First-principles data

When Si on Ga's site next to a vacancy of In in InGaZnO4 (space group P2/m) (Ga and Zn ordered in rows, charge -2, C1 symmetry) is calculated with r2SCAN, the ⟨d(Si–O)⟩ over 4 O neighbors of the defect Si is 1.653 Å and the net integrated spin magnetization is 0 Bohr magnetons.